Calculated properties

Calculations on the band of the antisymmetric Mo-Cl stretch of Cl bonded to Mo (mixed with the skeletal bend at Mo bonded to two Cl, N and two O; one mode per cell) at the reacting site after the step O-MoOCl3* + NH3 → O-MoOCl2(NH2)* + HCl (earlier: MoOCl4 binds at O-H and loses Cl as HCl) on α-cristobalite SiO2(101) with a single-silanol density of 4.9 nm⁻² (1.6 nm² per periodic cell) with GGA-PBEsol (remark: not checked against measurements; the product may have lower forms; less sure, as it couples to atoms that were held; rough, from few k-points) yield a per-cell infrared absorption intensity summed over x and y in the surface plane of 34 km/mol.

Calculations on the band of the antisymmetric Mo-Cl stretch of Cl bonded to Mo (mixed with the skeletal bend at Mo bonded to four Cl and N; one mode per cell) at the reacting site before the step N-MoCl4* + NH3 → N-MoCl3(NH2)* + HCl (earlier: MoCl5 binds at N-H and loses Cl as HCl; one surface proton had also moved) on NH2/NH-terminated β-Si3N4(0001) (6.0 NH2 nm⁻², 6.0 NH nm⁻²) (1.5 nm² per periodic cell) with r2SCAN+rVV10 (remark: not checked against measurements; less sure, as it couples to atoms that were held) yield a surface-normal component of the infrared intensity per cell of 0.9 km/mol.

Calculations on the band of the rock of CH2 bonded to C and N (mixed with the rock of CH3 bonded to C; 4 modes per cell) at the reacting site after the step Hf(NEtMe)4 → Hf(NEtMe)3* + NEtMe* on p(2×2) asymmetric-dimer phase of bare Si(100) (1.2 nm² per periodic cell) with r2SCAN+rVV10 (remark: not checked against measurements; the product may have lower forms) yield a surface-normal component of the infrared intensity per cell of 2.4 km/mol.

Calculations on the band of the rock of CH3 bonded to three Ru (2 modes per cell) at the reacting site before the step Me* → CH2* + H* (earlier: Me is adsorbed alone) on pristine Ru(0001) (1.0 nm² per periodic cell) with GGA-PBEsol (remark: not checked against measurements) yield a surface-normal component of the infrared intensity per cell of 0.0 km/mol.

With r2SCAN+rVV10, we obtain for the band of the O-H stretch of OH bonded to two Al (the higher in wavenumber of 2 such; one mode per cell) on a-Al2O3 (7.2 OH/nm²) (1.1 nm² per periodic cell) (remark: not checked against measurements; one small patch, and a learned potential made the glass) a surface-normal component of the infrared intensity per cell of 28 km/mol.